[r2SCAN] amorphous 2:3:1 indium-gallium-zinc oxide, O atom (bonded to 1 In and 2 Ga; 2.58 Å from the defect) at an O vacancy (charge 0; the missing O was bonded to 2 In and 1 Ga; nearest metals In at 2.2 Å, In at 2.3 Å, Ga at 2.9 Å, In at 3.0 Å and Zn at 3.4 Å) (remark: not checked against measurements; a learned potential made the glass; it may ionize in a larger cell; with the core hole its sign may differ): O 1s binding energy shift in the initial-state approximation, relative to the O mean in the pristine film = 0.70 eV, initial-state chemical shift of the O 1s XPS binding energy from the same atom's defect-free value = 0.13 eV
[one-shot HSE06 on r²SCAN+rVV10 orbitals and geometries] freestanding (100)-oriented brookite (Pbca) TiO2 film 6 cation layers thick, indexed on a 9.2 × 5.4 × 5.1 Å cell, with 1 NH3 taken up on each face per 28 Å² cell (remark: not checked against measurements; sensitive to the arrangement of H): ionization potential change ΔI compared with the bare slab (bulk valence band top to vacuum level, both faces averaged) = -1.89 eV